Task: estimate the PBEsol result for Ba₂CdSeO₆ (Fm3̄m) (remark: without LO-TO splitting).
Answer: highest optical phonon frequency at Γ 675 cm-1